Simulation summary

Sc$_2$GaN$_3$ (C2/m, monoclinic) by PBE => crystallographic density D$_x$ 5.076 g/cm³, average nearest-neighbor distance 2.189 angstrom, a 16.18 angstrom, lattice parameter b 3.142 angstrom, unit cell dimension c 5.456 angstrom, β (conventional cell) 108.0 deg
PbZnTe$_2$ (P$\bar{6}$m2, hexagonal) by WC => theoretical band gap 0.4 eV